{"compound": "TiN(001)/amorphous HfO2/TiN(001)", "system": "Ti atom (bonded to 5 N at 2.03 to 2.12 Å; 2.2 Å from the defect's centre; 2.1 Å into the electrode from the electrode's other outer plane) at an N vacancy (4.2 Å into the electrode from the electrode's outer plane) in a stack", "method": "PBEsol ΔSCF on r2SCAN geometries", "remark": "atoms' shifts narrowly missed their lab check; one small model of the interface; the stack has a lower, rebuilt form", "ΔEB(Ti 2p) relative to the same atom in the defect-free system [eV]": -0.27, "initial-state component of the Ti 2p CLS vs. the same atom in the defect-free cell [eV]": -0.31, "Ti 2p chemical shift due to final-state effects, relative to the same atom in the defect-free system [eV]": 0.04}